Calculated properties

SiO₂ layer on the 4H-SiC(1-100) surface, added C atom (bonded to 3 C at 1.50 to 1.55 Å; 2.3 Å into the 4H-SiC from the interface) at C on Si's site (charge +1; spin moment 1 μB; 2.3 Å into the 4H-SiC from the interface) in a stack
functional: DFT-HSE06
remark: one small model of the interface
q_IAO(C) in the ground state: 0.20 e